ωB97M(2)//PBE0-D3(BJ) run on gas-phase reaction HfCl4 + NH3 → HfCl3(NH2) + HCl (remark: not checked against measurements; the saddle lies below the separated products; the barrier from the reactants' complex may be much higher) finished: activation enthalpy at 298 K (one step, from separated reactants) = 72.2 kJ/mol
PBEsol run on Al at the Σ5 (310)/[001] symmetric tilt GB in body-centred cubic Mo, Γ = 1/0.78 atoms/nm² (remark: the same calculation in r2SCAN missed its lab check) finished: segregation energy from a substitutional site in bulk Mo (negative if bound) (most stable site) = -0.10 eV
r²SCAN run on a-InGaZnO (In:Ga:Zn = 2:1:1), O atom (bonded to 2 In, 1 Ga and 1 Zn; 3.29 Å from the defect) at interstitial H (charge +1; as a hydroxyl; nearest metals In at 2.6 Å, Ga at 2.6 Å, In at 2.7 Å, Ga at 2.8 Å and In at 2.8 Å) (remark: not checked against measurements; a learned potential made the glass; without the cell's charged background, about 0.2 eV higher per unit of positive charge; with the core hole its sign may differ) finished: initial-state O 1s binding-energy shift (relative to its element's mean in the defect-free film) = 0.17 eV, initial-state O 1s binding-energy shift (relative to the same atom without the defect) = 0.14 eV
r²SCAN run on polar orthorhombic HfO2 (space group Pca2_1) with 6.25% of the cations replaced by Y and 6.25% by Ta, (001) epitaxial film, -2% biaxial strain, alloy modeled by one Hf28Y2Ta2O64 SQS (remark: not checked against measurements) finished: lattice constant a = 5.150 Å, lattice constant b = 4.941 Å, lattice constant c = 5.138 Å
HSE06 run on low quartz (SiO2), pair made of a nitrogen dopant on an oxygen site and a nitrogen dopant on an oxygen site, charge +1, spin 1/2, about C1 symmetry, nucleus: Si with 3 O at 1.59 to 1.62 Å and 1 N at 1.85 Å, 2.79 Å from the atom with the most spin (remark: the isotropic part lacks core polarization) finished: principal ²⁹Si hyperfine value (smallest in size) = 16.2 MHz, principal ²⁹Si hyperfine value (middle in size) = 17.0 MHz, principal ²⁹Si hyperfine value (largest in size) = 18.2 MHz
r2SCAN+rVV10 run on amorphous Si4O5N2 network, reaction Si-N + H2O → Si-OH + H-N of one molecule with one Si-N bond, at one 1.84 Å bond picked for a low transition state and for a low product, with the attacked Si bonded to 3 O and 1 N, and the leaving N to 3 Si at angles of 110° and 142° to the bond, at the transition state (remark: a learned potential made the glass) finished: Bader charge of the attacked Si = 3.18 e, Bader charge of the leaving N = -2.21 e, Bader charge of the molecule's O = -1.37 e, Bader charge of the transferred H = 0.66 e
r2SCAN+rVV10 run on polar orthorhombic (Pca21) Hf0.5Zr0.5O2 with Mg on 3.12% of the cation sites and compensating vacancies on 1.56% of the O sites, biaxially strained (-2%) (001) film, single Zr16Hf15MgO63 SQS, coherent polarization reversal, O-crossing path through Pbcm (cation planes traversed) (remark: not checked against measurements) finished: switching barrier = 128.9 meV per formula unit, energy of the reversed state relative to the start, with the dopants left in place = 0.8 meV per formula unit, spontaneous polarization (half the charge switched along c) = 65.1 μC/cm²
r2SCAN-D4//ωB97X-D3(BJ) run on gas-phase dissociative electron attachment e⁻ + Zn(OH)(dmap) → Zn(dmap) + OH⁻, dmap: 1-dimethylamino-2-propoxo (remark: not checked against measurements) finished: thermochemical threshold energy at 0 K = 2.58 eV
LDA run on wurtzite AlN co-doped with Ca (8.33% of cation sites) and Ti (8.33% of cation sites), zero stress, one Al40Ca4Ti4N48 SQS supercell, coherent switching path through the planar layered-hexagonal structure (remark: the same calculation in r2SCAN+rVV10 missed its lab check; real films switch at far lower fields) finished: intrinsic coercive field from the path's steepest slope (forward) = 20.0 MV/cm, intrinsic coercive field from the path's steepest slope (backward) = 18.9 MV/cm
transition-state theory on rev-vdW-DF2//r2SCAN+rVV10 run on Si(100)-(2×1):H with one H per dimer atom, reaction Si-H* + MoO2Cl2 → Si-MoO2Cl* + HCl at a full inhibitor layer of butylphosphonic acid (bound by BuPO3H2 + H* → PC4H10O3* + H2; 5.1 per nm²), less one molecule per cell,, 1.18 nm² supercell, gas pressure 10 Pa (remark: not checked against measurements; a higher saddle may lie on the way; from a constrained structure, not a true saddle; the true top may be higher; with estimated vibrations) finished: log10 of the rate constant of the reaction from the adsorbed state in s⁻¹ (400 °C) = -7.5
ωB97M-V//r2SCAN+rVV10 run on fluorinated α-Al2O3 (0001) surface with an F coverage of 10.2 nm⁻², reaction Al(NMe2)* + F* + Ga(NMe2)3(g) → Al(NMe2)2* + GaF(NMe2)2(g) at a top Al atom (originally bonded to 3 F and 3 O), restructured surface, 1.37 nm² supercell (remark: not checked against measurements; the starting site has a lower form; the surface has many rebuilt forms, and lower ones may exist) finished: reaction energy of the ligand's uptake = -0.25 eV
DD-PBE0 run on O interstitial in amorphous InGaZnO4 (cooling rate 3 K/ps), at a site where it rests at charge 0 as a peroxide ion, with O bonded to Ga at 1.89 Å, Zn at 2.01 Å, Ga at 2.27 Å, and O bonded to Ga at 1.96 Å, Zn at 2.26 Å, Fermi level at the conduction band minimum, against ½O2 (remark: a learned potential made the glass; not checked against measurements, and a related check on crystals missed; one site in one model) finished: formation energy (charge 0) = 1.22 eV, formation energy (charge -2) = -1.58 eV